Computed values

| formula | system | functional | remark | result |
|---|---|---|---|---|
| reaction Ru(hfac)2(CO)2* → Ru(CF3C(O)CC(CF3)O)(hfac)(CO)2* + H* on Ru(0001) precovered with 15.7 Zn per nm² | 1.59 nm² cell, hfac: hexafluoroacetylacetonate | harmonic transition-state theory on r2SCAN+rVV10//rev-vdW-DF2 | the same calculation in rev-vdW-DF2 missed its lab check on clean surfaces' barriers; the barrier may be too high, as the path starts above the reactants' lowest state; may be too fast, as any rise to the separated fragments isn't counted | base-10 logarithm of the forward reaction rate constant in s⁻¹ at 200 °C -8.8; base-10 logarithm of the forward reaction rate constant in s⁻¹ at 300 °C -5.1; base-10 logarithm of the forward reaction rate constant in s⁻¹ at 400 °C -2.4; log10 of the probability of reaction per surface impingement from the gas at 300 °C -18.4 |
| CH$_{3}$CH$_{2}$I* → CH$_{3}$CHI* + H* on Mo(110) already carrying 10.7 × 10¹⁴ O adatoms/cm² | in-plane cell area 1.12 nm² | harmonic transition-state theory on r2SCAN+rVV10//rev-vdW-DF2 | the same calculation in rev-vdW-DF2 missed its lab check on clean surfaces' barriers; the layer has a lower arrangement that the search missed; the layer rearranges into a higher form than its reference, and a lower one may exist; further bonds break past the saddle | base-10 logarithm of the forward reaction rate constant in s⁻¹ at 200 °C 1.2; base-10 logarithm of the forward reaction rate constant in s⁻¹ at 300 °C 3.1; base-10 logarithm of the forward reaction rate constant in s⁻¹ at 400 °C 4.5 |
| BH$_{3}$* → BH$_{2}$* + H* on Rh(211) already carrying 10.3 × 10¹⁴ B adatoms/cm² | in-plane cell area 1.07 nm² | harmonic transition-state theory on optB88-vdW//rev-vdW-DF2 | the same calculation in rev-vdW-DF2 missed its lab check on clean surfaces' barriers | base-10 logarithm of the forward reaction rate constant in s⁻¹ at 200 °C 10.3; base-10 logarithm of the forward reaction rate constant in s⁻¹ at 300 °C 10.9; base-10 logarithm of the forward reaction rate constant in s⁻¹ at 400 °C 11.3; lg(k$_{rev}$/s⁻¹) at 300 °C, site-normalised, unit coverages 6.8; log10 of the probability of reaction per surface impingement from the gas at 300 °C 0.0 |
| reaction Ir(Me-amd)(CO)2* → Ir(Me-amd)(CO)* + CO* on Ir(111) precovered with 5.6 CO per nm² | 1.61 nm² cell, Me-amd: N,N'-dimethylacetamidinate | harmonic transition-state theory on r2SCAN+rVV10//rev-vdW-DF2 | the same calculation in rev-vdW-DF2 missed its lab check on clean surfaces' barriers; the barrier may be too high, as the path starts above the reactants' lowest state; may be too fast, as any rise to the separated fragments isn't counted | base-10 logarithm of the forward reaction rate constant in s⁻¹ at 200 °C 10.2; base-10 logarithm of the forward reaction rate constant in s⁻¹ at 300 °C 10.7; base-10 logarithm of the forward reaction rate constant in s⁻¹ at 400 °C 11.1; log10 γ (reaction probability per gas-phase collision with the surface, no blocking by the layer, 300 °C) 0.0 |